Simulation summary

We ran LDA on ZrRuSe (F-43m, cubic) and found that its computed E<sub>g</sub> is 0.00 eV.
When Ag2H6N2IBr (Pm) is calculated with r2SCAN, the theoretical density is 4.124 g cm⁻³, the average nearest-neighbour interatomic distance is 1.483 Å, the lattice parameter along the a axis is 4.407 Å, the unit-cell parameter b is 6.039 Å, the c is 6.964 Å and the β (conventional cell) is 97.27 degrees.
When orthorhombic HRhSe2 (#31) (on the lattice of HRhS2) is calculated with HSE06+D3(BJ), the lowest zone-center optical phonon frequency (negative if imaginary) is 77.22 1/cm.
When SrZn2F6 (P-31m) (+2% uniaxial strain along [1-100]) is calculated with PBEsol, the ε(0) is 7.9.